First-principles data

Within r2SCAN meta-GGA, Mg$_{2}$YCo$_{2}$ (I4/mmm, No. 139) is found to have a net spin moment of 0.5 μB per atom.

Within DFT-LDA, PbRuTeO$_{6}$ (P312, No. 149) ((0001) in-plane biaxial strain of +2%, no out-of-plane cell relaxation) is found to have a net spin moment of 0.2 μB per atom.